First-principles data

According to DFT (PBEsol), Fe$_2$SrSi$_2$ (space group I4/mmm, tetragonal) has a density of 5.21 g/cm³ and a states at Fermi level of 0.70 per eV per atom.
At the r2SCAN+U level, FeBeCl$_5$ (space group C2/c, monoclinic) shows a density of 2.51 g/cm³ and an energy above competing phases of 69 meV/atom.
Experiment gives MnNaCl3 (ilmenite type, R-3) a density of 2.62 g/cm³ (293 K, immersion in toluene). According to r2SCAN+U, MnNaCl$_3$ (space group R3c, rhombohedral) has a density of 2.66 g/cm³ and an energy above competing phases of 19 meV/atom.
At the DFT (r2SCAN) level, Bi$_2$Ti (space group Fddd, orthorhombic) shows a density of 10.61 g/cm³, an energy above competing phases of 2 meV/atom, a cohesive energy of 3.24 eV/atom and a states at Fermi level of 0.40 per eV per atom.
At the DFT (r2SCAN) level, CrHgPb$_2$O$_6$ (space group Cmc2$_1$, orthorhombic) shows a density of 7.50 g/cm³, an energy above competing phases of 78 meV/atom and a cohesive energy of 4.01 eV/atom.
At the DFT (r2SCAN) level, SnPdTh (space group R3m, rhombohedral) shows a density of 10.10 g/cm³, an energy above competing phases of 47 meV/atom, a cohesive energy of 5.34 eV/atom and a states at Fermi level of 0.04 per eV per atom.
According to r2SCAN+U, MnMgP$_2$O$_6$ (space group P312, trigonal) has a density of 3.33 g/cm³ and an energy above competing phases of 87 meV/atom.
According to DFT (r2SCAN), Li3RhH4 (space group Cmcm) has a density of 2.90 g/cm³, an energy above competing phases of -15 meV/atom and a cohesive energy of 2.91 eV/atom.
As measured, Al3Gd (hexagonal, P63/mmc) has a density of 4.96 g/cm³. According to DFT (r2SCAN), L12 Al$_3$Gd has a density of 5.12 g/cm³, a cohesive energy of 4.12 eV/atom and a states at Fermi level of 0.265 per eV per atom.
At the DFT (r2SCAN) level, Ga$_2$NaH$_7$ (space group R$\bar{3}$c, rhombohedral) shows a density of 1.76 g/cm³, an energy above competing phases of 54 meV/atom and a cohesive energy of 2.36 eV/atom.
At the r2SCAN+rVV10 level, chalcopyrite LiGaTe2 (space group I-42d) shows a density of 4.67 g/cm³, an energy above competing phases of -20 meV/atom and a cohesive energy of 3.13 eV/atom.
At the DFT (r2SCAN) level, BeIr$_3$Sr$_2$ (space group P6$_3$/mmc, hexagonal) shows a density of 11.51 g/cm³, an energy above competing phases of 239 meV/atom, a cohesive energy of 4.99 eV/atom and a states at Fermi level of 0.84 per eV per atom.